According to hybrid DFT (HSE06), SiO2 (Cc, no. 9) (under +3% shear between [010] and [001]) has a calculated band gap of 7.39 eV. In the lab, unstrained SiO2 (quartz, P3121) shows a band gap of 9.0 eV (approximate).
According to BLYP, HfCuIr2Co2Al2 (P-4m2, no. 115) ((001) biaxial strain, ε = +1.5%) has a density of states within about 0.2 eV of the Fermi level of 0.373 states/eV per atom.
At the hybrid DFT (HSE06) level, HgSnBi2 (Fm-3m, no. 225) shows a calculated band gap of 0.00 eV.
At the DFT (r2SCAN) level, MnSb4Se7 (C2/m) (spins parallel) shows a net moment of 0.42 μB per atom.